Calculated properties

Formula & Case & Method & Remark & Closest bonding distance of adsorbate Cl to surface Zr [angstrom] & Closest bonding distance of adsorbate H to surface Zr [angstrom] & Closest bonding distance of adsorbate Si to surface O [angstrom] & Largest-magnitude change in Si-H bond length on adsorption (signed) [angstrom] & Largest-magnitude change in Si-Cl bond length on adsorption (signed) [angstrom] \\
\hline
adsorbed SiH2Cl2 on a bare monoclinic ZrO2 (-111) surface & coverage 0.75 per nm², intact & r2SCAN+rVV10 & at best metastable, as a reacted form is lower in r2SCAN+rVV10 & 2.86 & 2.07 & 1.64 & 0.174 & 0.161 \\